DFT results

r2SCAN + transition-state theory with r2SCAN vibrations gives TiSi2 (space group Cmcm) (no deviation from stoichiometry) (remark: this method missed its lab check on diffusion in compounds; leaves out a mechanism that could be faster; a lower path may exist) a Arrhenius activation energy at 300 °C of the net-transport (not tracer) diffusivity of Ti (along a) of 4.20 eV, a log10 of the net-transport (not tracer) diffusivity of Ti in cm²/s at 100 °C (along a) of -56.1, a log10 of the net-transport (not tracer) diffusivity of Ti in cm²/s at 300 °C (along a) of -36.3, a log10 of the net-transport (not tracer) diffusivity of Ti in cm²/s at 400 °C (along a) of -30.8, a prefactor of the net-transport (not tracer) diffusivity of Ti (along a) of 4 cm²/s and an activation volume of the net-transport (not tracer) diffusivity of Ti (along a) of 1.61 atomic volumes.